Computed values

When Sb$_2$OSe$_2$ in #12 is calculated with r²SCAN, on the structure from HSE06+D3, of the electrons alone, at long wavelengths, the n (r²SCAN) is 3.384 and the optical birefringence from the r2SCAN functional is 0.590.